With ωB97M-V/SMD//B3LYP-D4, we obtain for the NH3-assisted H2O2 oxidation of the Si-Si bond of the Si model cluster Si(OH)3-SiH3 in aqueous solution (stepwise oxidation mechanism, with 3 additional explicit waters, etchant as a preformed complex at 1 M) (remark: this method missed its lab check; the change with temperature is unreliable) a Gibbs energy barrier at 80 °C (largest rise from the reactants or any minimum reached first) of 67.1 kJ/mol and a log10 of the Eyring rate per bond in s⁻¹ (80 °C, 1 mol/L of preassociated etchant) of 2.9.
Calculations on the aqueous cleavage of the Si-Cl bond of Si(OSiH3)2(OH)-Cl (a cluster model of SiO2 with leftover Cl) by water (associative route in pure H₂O, 3 explicit waters in addition to the reactants) with ωB97M-V/SMD//B3LYP-D4 (remark: this method missed its lab check; the change with temperature is unreliable) yield a Gibbs energy barrier at 80 °C (largest rise from the reactants or any minimum reached first) of 51.0 kJ/mol, a log10 of the Eyring rate per bond in s⁻¹ (80 °C, in pure water) of 5.3, a Gibbs energy barrier at 160 °C (largest rise from the reactants or any minimum reached first) of 64.3 kJ/mol and a log10 of the Eyring rate per bond in s⁻¹ (160 °C, in pure water) of 5.2.
With ωB97M-V/SMD//B3LYP-D4, we obtain for the aqueous cleavage of the In-O bond of In(OH)2(H2O)-OZn(OH)(H2O)2 (a cluster model of an oxide of In, Ga, Zn or Sn, such as IGZO or ITO) by oxalic acid (3 extra explicit H2O, [etchant] = 1 M, incoming ligand coordinates to the metal first) (remark: this method missed its lab check; the change with temperature is unreliable; the metal has fewer neighbors than in many solids, so may react far more easily than its film; the metal may hold too few waters; ωB97M-V's barriers on metals are below measured ones; forms with a further bridge, which can be much lower, were left out) a Gibbs energy barrier at 80 °C (largest rise from the reactants or any minimum reached first) of 43.5 kJ/mol and a log10 of the Eyring rate per bond in s⁻¹ (80 °C, 1 mol/L of etchant) of 6.4.
Calculations on bond-breaking attack by aqueous F⁻ on the Si–O bond of the Al-silicate model cluster Si(OH)3–OAl(OH)2(H2O) (associative attack at 1 molar etchant, with 3 more water molecules included explicitly) with ωB97M-V/SMD//B3LYP-D4 (remark: this method missed its lab check; the change with temperature is unreliable; the metal has fewer neighbors than in many solids, so may react far more easily than its film; the metal may hold too few waters; forms with a further bridge, which can be much lower, were left out) yield a Gibbs energy barrier at 80 °C (largest rise from the reactants or any minimum reached first) of 63.5 kJ/mol and a log10 of the Eyring rate per bond in s⁻¹ (80 °C, 1 mol/L of etchant) of 3.5.
Calculations on the breaking of the Si–Cl bond in SiCl2(OH)-Cl by aqueous OH⁻ (associative attack at 1 molar etchant, with 3 more water molecules included explicitly) with ωB97M-V/SMD//B3LYP-D4 (remark: this method missed its lab check; the change with temperature is unreliable) yield a Gibbs energy barrier at 80 °C (largest rise from the reactants or any minimum reached first) of 70.2 kJ/mol and a log10 of the Eyring rate per bond in s⁻¹ (80 °C, 1 mol/L of etchant) of 2.5.
Calculations on the aqueous cleavage of the Si-O bond of Si(OH)2-O in the ring Si(OH)2O(SiH2O)4 (a cluster model of SiO2) by water (helped by H3PO4) (associative attack at 1 molar etchant, with 3 more water molecules included explicitly) with ωB97M-V/SMD//B3LYP-D4 (remark: this method missed its lab check; the change with temperature is unreliable) yield a Gibbs energy barrier at 80 °C (largest rise from the reactants or any minimum reached first) of 101.3 kJ/mol, a log10 of the Eyring rate per bond in s⁻¹ (80 °C, 1 mol/L of etchant) of -2.1, a Gibbs energy barrier at 160 °C (largest rise from the reactants or any minimum reached first) of 119.3 kJ/mol and a log10 of the Eyring rate per bond in s⁻¹ (160 °C, 1 mol/L of etchant) of -1.4.
Calculations on the aqueous cleavage of the Si-Si bond of SiF-Si across the dimer of a nine-atom cage cut from Si(100) and capped with H (a cluster model of silicon) by water (direct pathway with no adduct intermediate, in pure water, 3 extra water molecules treated explicitly) with ωB97M-V/SMD//B3LYP-D4 (remark: this method missed its lab check; the change with temperature is unreliable; a lower path may exist) yield a Gibbs energy barrier at 80 °C (largest rise from the reactants or any minimum reached first) of 91.5 kJ/mol, a log10 of the Eyring rate per bond in s⁻¹ (80 °C, in pure water) of -0.7, a Gibbs energy barrier at 160 °C (largest rise from the reactants or any minimum reached first) of 105.6 kJ/mol and a log10 of the Eyring rate per bond in s⁻¹ (160 °C, in pure water) of 0.2.
Calculations on P-O cleavage in PO(OH)2-OPO(OH)2 (cluster model of PSG, water as reactant and solvent) (direct pathway with no adduct intermediate, in pure water, 3 extra water molecules treated explicitly) with ωB97M-V/SMD//B3LYP-D4 (remark: this method missed its lab check; the change with temperature is unreliable) yield a Gibbs energy barrier at 80 °C (largest rise from the reactants or any minimum reached first) of 103.9 kJ/mol, a log10 of the Eyring rate per bond in s⁻¹ (80 °C, in pure water) of -2.5, a Gibbs energy barrier at 160 °C (largest rise from the reactants or any minimum reached first) of 104.7 kJ/mol and a log10 of the Eyring rate per bond in s⁻¹ (160 °C, in pure water) of 0.3.
With ωB97M-V/SMD//B3LYP-D4, we obtain for the aqueous cleavage of the Si-O bond of Si(OSiH3)(OH)2-OSiH3 (a cluster model of SiO2) by HF2⁻ (3 further explicit waters, etchant at 1 mol/L, associative path) (remark: this method missed its lab check; the change with temperature is unreliable) a Gibbs energy barrier at 80 °C (largest rise from the reactants or any minimum reached first) of 58.6 kJ/mol and a log10 of the Eyring rate per bond in s⁻¹ (80 °C, 1 mol/L of etchant) of 4.2.
Calculations on Si-N bond breaking by H2O (aqueous, Si3N4 cluster model Si(OH)3-NH2) (associative route in pure H₂O, 6 explicit waters in addition to the reactants) with ωB97M-V/SMD//B3LYP-D4 (remark: this method missed its lab check; the change with temperature is unreliable; ωB97M-V's Si-N barriers are far below those from measured etch rates) yield a Gibbs energy barrier at 80 °C (largest rise from the reactants or any minimum reached first) of 60.8 kJ/mol, a log10 of the Eyring rate per bond in s⁻¹ (80 °C, in pure water) of 3.9, a Gibbs energy barrier at 160 °C (largest rise from the reactants or any minimum reached first) of 77.4 kJ/mol and a log10 of the Eyring rate per bond in s⁻¹ (160 °C, in pure water) of 3.6.
With ωB97M-V/SMD//B3LYP-D4, we obtain for the aqueous cleavage of the Si-N bond of SiF3-NH2 (a cluster model of silicon nitride) by HF with H3O⁺ (3 further explicit waters, etchant at 1 mol/L, its parts already together, associative path) (remark: this method missed its lab check; the change with temperature is unreliable; ωB97M-V's Si-N barriers are far below those from measured etch rates) a Gibbs energy barrier at 80 °C (largest rise from the reactants or any minimum reached first) of 72.8 kJ/mol and a log10 of the Eyring rate per bond in s⁻¹ (80 °C, 1 mol/L of preassociated etchant) of 2.1.
Calculations on the aqueous cleavage of the Si-O bond of Si(OH)-O at a corner of the prism Si6O9, on the edge between its two triangles, whose other corners bear H (a cluster model of SiO2) by HF2⁻ (associative attack at 1 molar etchant, with 3 more water molecules included explicitly) with ωB97M-V/SMD//B3LYP-D4 (remark: this method missed its lab check; the change with temperature is unreliable) yield a Gibbs energy barrier at 80 °C (largest rise from the reactants or any minimum reached first) of 64.6 kJ/mol and a log10 of the Eyring rate per bond in s⁻¹ (80 °C, 1 mol/L of etchant) of 3.3.
With ωB97M-V/SMD//B3LYP-D4, we obtain for Si-Si bond cleavage in Si(SiH3)3-SiH3 (a cluster model of silicon) by OH⁻ in aqueous solution (direct reaction in 1 M etchant without forming an adduct, 3 extra explicit solvent waters) (remark: this method missed its lab check; the change with temperature is unreliable) a Gibbs energy barrier at 80 °C (largest rise from the reactants or any minimum reached first) of 75.6 kJ/mol and a log10 of the Eyring rate per bond in s⁻¹ (80 °C, 1 mol/L of etchant) of 1.7.
With ωB97M-V/SMD//B3LYP-D4, we obtain for the Si(NHSiH3)2F-NHSiH3 + NH4⁺/HF2⁻ reaction in water (Si–N cleavage, silicon nitride cluster model) (1 M pre-complexed etchant, +3 explicit H2O, associative route) (remark: this method missed its lab check; the change with temperature is unreliable; ωB97M-V's Si-N barriers are far below those from measured etch rates) a Gibbs energy barrier at 80 °C (largest rise from the reactants or any minimum reached first) of 60.7 kJ/mol and a log10 of the Eyring rate per bond in s⁻¹ (80 °C, 1 mol/L of preassociated etchant) of 3.9.
With ωB97M-V/SMD//B3LYP-D4, we obtain for Si–Si bond cleavage in the SiGe cluster model Si(GeH3)(SiH3)(OH)-SiH3 by OH⁻ in aqueous solution (associative attack at 1 molar etchant, with 3 more water molecules included explicitly) (remark: this method missed its lab check; the change with temperature is unreliable) a Gibbs energy barrier at 80 °C (largest rise from the reactants or any minimum reached first) of 56.0 kJ/mol and a log10 of the Eyring rate per bond in s⁻¹ (80 °C, 1 mol/L of etchant) of 4.6.
With ωB97M-V/SMD//B3LYP-D4, we obtain for the aqueous cleavage of the Si-H bond of Si(OSiH3)3-H (a cluster model of silicon's native oxide) by water (helped by HF) (3 further explicit waters, etchant at 1 mol/L, associative path) (remark: this method missed its lab check; the change with temperature is unreliable) a Gibbs energy barrier at 80 °C (largest rise from the reactants or any minimum reached first) of 126.9 kJ/mol and a log10 of the Eyring rate per bond in s⁻¹ (80 °C, 1 mol/L of etchant) of -5.9.
With ωB97M-V/SMD//B3LYP-D4, we obtain for Ga–As oxidation by H2O2(aq) in GaAs modeled as the Ga(OH)2(H2O)-AsH2 cluster (microsolvated by 3 additional H2O, c(etchant) = 1 mol/L, oxidation in multiple steps) (remark: this method missed its lab check; the change with temperature is unreliable; B3LYP-D4 and ωB97M-V disagree, so the saddle may be misplaced; probably too high, as this functional overestimates saddles with a long O-O bond; the metal has fewer neighbors than in many solids, so may react far more easily than its film; the metal may hold too few waters; ωB97M-V's barriers on metals are below measured ones) a Gibbs energy barrier at 80 °C (largest rise from the reactants or any minimum reached first) of 126.6 kJ/mol and a log10 of the Eyring rate per bond in s⁻¹ (80 °C, 1 mol/L of etchant) of -5.9.
Calculations on the wet-etch step in which HF and H3O⁺ in water jointly break the Ge-O bond of the GeO2 cluster model GeCl(OH)2-OGeH3 (1 M pre-complexed etchant, +3 explicit H2O, associative route) with ωB97M-V/SMD//B3LYP-D4 (remark: this method missed its lab check; the change with temperature is unreliable) yield a Gibbs energy barrier at 80 °C (largest rise from the reactants or any minimum reached first) of 49.3 kJ/mol and a log10 of the Eyring rate per bond in s⁻¹ (80 °C, 1 mol/L of preassociated etchant) of 5.6.
Calculations on the aqueous cleavage of the Si-O bond of Si(OH)2-O in the ring Si(OH)2O(Si(OH)2O)3 (a cluster model of SiO2) by acid hydrolysis with H3O⁺ (associative attack at 1 molar etchant, with 3 more water molecules included explicitly) with ωB97M-V/SMD//B3LYP-D4 (remark: this method missed its lab check; the change with temperature is unreliable; probably too high, as the hydronium must stay beside the bond) yield a Gibbs energy barrier at 80 °C (largest rise from the reactants or any minimum reached first) of 95.3 kJ/mol, a log10 of the Eyring rate per bond in s⁻¹ (80 °C, 1 mol/L of etchant) of -1.2, a Gibbs energy barrier at 160 °C (largest rise from the reactants or any minimum reached first) of 113.1 kJ/mol and a log10 of the Eyring rate per bond in s⁻¹ (160 °C, 1 mol/L of etchant) of -0.7.
With ωB97M-V/SMD//B3LYP-D4, we obtain for the cleavage of the Si–O bond in Si(OH)3-OH by aqueous H2SO4 (1 M pre-complexed etchant, +3 explicit H2O, associative route) (remark: this method missed its lab check; the change with temperature is unreliable) a Gibbs energy barrier at 80 °C (largest rise from the reactants or any minimum reached first) of 60.9 kJ/mol, a log10 of the Eyring rate per bond in s⁻¹ (80 °C, 1 mol/L of preassociated etchant) of 3.9, a Gibbs energy barrier at 160 °C (largest rise from the reactants or any minimum reached first) of 76.6 kJ/mol and a log10 of the Eyring rate per bond in s⁻¹ (160 °C, 1 mol/L of preassociated etchant) of 3.7.
Calculations on HBr attack on an In(OH)2(H2O)-SbH2 cluster representing InSb with In–Sb bond rupture in aqueous medium (3 more waters included explicitly, 1 mol dm⁻³ etchant with its components already associated, proceeds directly with no adduct) with ωB97M-V/SMD//B3LYP-D4 (remark: this method missed its lab check; the change with temperature is unreliable; a lower path may exist; the metal has fewer neighbors than in many solids, so may react far more easily than its film; the metal may hold too few waters; ωB97M-V's barriers on metals are below measured ones) yield a Gibbs energy barrier at 80 °C (largest rise from the reactants or any minimum reached first, even off the path) of 145.8 kJ/mol and a log10 of the Eyring rate per bond in s⁻¹ (80 °C, 1 mol/L of preassociated etchant) of -8.7.
Calculations on the H3O⁺-assisted cleavage of the Si–N bond of Si(NH2)2(OH)-NHSiH3 (a Si3N4 model cluster) by H3PO4 in water (1 M pre-complexed etchant, +3 explicit H2O, associative route) with ωB97M-V/SMD//B3LYP-D4 (remark: this method missed its lab check; the change with temperature is unreliable; probably overstates the barrier, as another protonated group would leave first; ωB97M-V's Si-N barriers are far below those from measured etch rates) yield a Gibbs energy barrier at 80 °C (largest rise from the reactants or any minimum reached first) of 52.9 kJ/mol, a log10 of the Eyring rate per bond in s⁻¹ (80 °C, 1 mol/L of preassociated etchant) of 5.0, a Gibbs energy barrier at 160 °C (largest rise from the reactants or any minimum reached first) of 55.1 kJ/mol and a log10 of the Eyring rate per bond in s⁻¹ (160 °C, 1 mol/L of preassociated etchant) of 6.3.
With ωB97M-V/SMD//B3LYP-D4, we obtain for the aqueous cleavage of the Si-F bond of Si(SiH3)3-F (a cluster model of silicon after a halogen's etch) by water (3 further explicit waters, in pure water, associative path) (remark: this method missed its lab check; the change with temperature is unreliable) a Gibbs energy barrier at 80 °C (largest rise from the reactants or any minimum reached first) of 87.9 kJ/mol, a log10 of the Eyring rate per bond in s⁻¹ (80 °C, in pure water) of -0.1, a Gibbs energy barrier at 160 °C (largest rise from the reactants or any minimum reached first) of 102.6 kJ/mol and a log10 of the Eyring rate per bond in s⁻¹ (160 °C, in pure water) of 0.6.
With ωB97M-V/SMD//B3LYP-D4, we obtain for Sn-O bond breaking by aqueous H2O2 in the Sn(OH)3-OSi(OH)3 cluster model of Sn silicate without splitting the etchant's O-O bond (3 extra explicit H2O, [etchant] = 1 M, incoming ligand coordinates to the metal first) (remark: this method missed its lab check; the change with temperature is unreliable; the metal has fewer neighbors than in many solids, so may react far more easily than its film; the metal may hold too few waters; ωB97M-V's barriers on metals are below measured ones; forms with a further bridge, which can be much lower, were left out) a Gibbs energy barrier at 80 °C (largest rise from the reactants or any minimum reached first) of 53.8 kJ/mol and a log10 of the Eyring rate per bond in s⁻¹ (80 °C, 1 mol/L of etchant) of 4.9.
Calculations on the aqueous cleavage of the Hf-O bond of Hf(OH)3-OAl(OH)2(H2O) (a cluster model of doped or mixed HfO2) by HF (3 extra explicit H2O, [etchant] = 1 M, incoming ligand coordinates to the metal first) with ωB97M-V/SMD//B3LYP-D4 (remark: this method missed its lab check; the change with temperature is unreliable; the metal has fewer neighbors than in many solids, so may react far more easily than its film; the metal may hold too few waters; ωB97M-V's barriers on metals are below measured ones; forms with a further bridge, which can be much lower, were left out) yield a Gibbs energy barrier at 80 °C (largest rise from the reactants or any minimum reached first) of 53.3 kJ/mol and a log10 of the Eyring rate per bond in s⁻¹ (80 °C, 1 mol/L of etchant) of 5.0.
With ωB97M-V/SMD//B3LYP-D4, we obtain for HF attack on an In(OH)2(H2O)-AsH2 cluster representing InAs with In–As bond rupture in aqueous medium (3 extra explicit H2O, [etchant] = 1 M, incoming ligand coordinates to the metal first) (remark: this method missed its lab check; the change with temperature is unreliable; the metal has fewer neighbors than in many solids, so may react far more easily than its film; the metal may hold too few waters; ωB97M-V's barriers on metals are below measured ones) a Gibbs energy barrier at 80 °C (largest rise from the reactants or any minimum reached first, even off the path) of 97.0 kJ/mol and a log10 of the Eyring rate per bond in s⁻¹ (80 °C, 1 mol/L of etchant) of -1.5.
Calculations on HF attack on a Ga(OH)2(H2O)-PH2 cluster representing GaP with Ga–P bond rupture in aqueous medium (3 extra explicit H2O, [etchant] = 1 M, incoming ligand coordinates to the metal first) with ωB97M-V/SMD//B3LYP-D4 (remark: this method missed its lab check; the change with temperature is unreliable; the metal has fewer neighbors than in many solids, so may react far more easily than its film; the metal may hold too few waters; ωB97M-V's barriers on metals are below measured ones) yield a Gibbs energy barrier at 80 °C (largest rise from the reactants or any minimum reached first) of 77.2 kJ/mol and a log10 of the Eyring rate per bond in s⁻¹ (80 °C, 1 mol/L of etchant) of 1.4.
With ωB97M-V/SMD//B3LYP-D4, we obtain for the aqueous cleavage of the Si-O bond of SiH2(OH)-OSiH3 (a cluster model of hydrogen silsesquioxane) by water (helped by H3PO4) (associative attack at 1 molar etchant, with 3 more water molecules included explicitly) (remark: this method missed its lab check; the change with temperature is unreliable) a Gibbs energy barrier at 80 °C (largest rise from the reactants or any minimum reached first) of 90.3 kJ/mol, a log10 of the Eyring rate per bond in s⁻¹ (80 °C, 1 mol/L of etchant) of -0.5, a Gibbs energy barrier at 160 °C (largest rise from the reactants or any minimum reached first) of 107.0 kJ/mol and a log10 of the Eyring rate per bond in s⁻¹ (160 °C, 1 mol/L of etchant) of 0.0.
Calculations on HF attack on a Sc(OH)2(H2O)-NHSc(OH)2(H2O) cluster representing ScN with Sc–N bond rupture in aqueous medium (3 extra explicit H2O, [etchant] = 1 M, incoming ligand coordinates to the metal first) with ωB97M-V/SMD//B3LYP-D4 (remark: this method missed its lab check; the change with temperature is unreliable; the metal has fewer neighbors than in many solids, so may react far more easily than its film; the metal may hold too few waters; ωB97M-V's barriers on metals are below measured ones; forms with a further bridge, which can be much lower, were left out) yield a Gibbs energy barrier at 80 °C (largest rise from the reactants or any minimum reached first) of 68.4 kJ/mol and a log10 of the Eyring rate per bond in s⁻¹ (80 °C, 1 mol/L of etchant) of 2.8.
With ωB97M-V/SMD//B3LYP-D4, we obtain for aqueous-phase Si–C scission by OH⁻ in the Si(OH)3-CH2SiH3 cluster model of SiC or SiCO (1 further explicit water, etchant at 1 mol/L, associative path) (remark: this method missed its lab check; the change with temperature is unreliable; with so few waters the separated reactants lie too high, so the etchant seems too reactive) a Gibbs energy barrier at 80 °C (largest rise from the reactants or any minimum reached first) of 87.8 kJ/mol and a log10 of the Eyring rate per bond in s⁻¹ (80 °C, 1 mol/L of etchant) of -0.1.
With ωB97M-V/SMD//B3LYP-D4, we obtain for the aqueous cleavage of the Si-B bond of SiH2(OH)-BH3⁻ (a cluster model of boron-doped silicon) by HF2⁻ (direct reaction in 1 M etchant without forming an adduct, 3 extra explicit solvent waters) (remark: this method missed its lab check; the change with temperature is unreliable; continuum solvation is poor at so high a charge) a Gibbs energy barrier at 80 °C (largest rise from the reactants or any minimum reached first) of 127.0 kJ/mol and a log10 of the Eyring rate per bond in s⁻¹ (80 °C, 1 mol/L of etchant) of -5.9.
Calculations on the aqueous cleavage of the Si-O bond of Si(NH2)2(OH)-OSiH3 (a cluster model of silicon oxynitride) by F⁻ (3 further explicit waters, etchant at 1 mol/L, associative path) with ωB97M-V/SMD//B3LYP-D4 (remark: this method missed its lab check; the change with temperature is unreliable) yield a Gibbs energy barrier at 80 °C (largest rise from the reactants or any minimum reached first) of 79.7 kJ/mol and a log10 of the Eyring rate per bond in s⁻¹ (80 °C, 1 mol/L of etchant) of 1.1.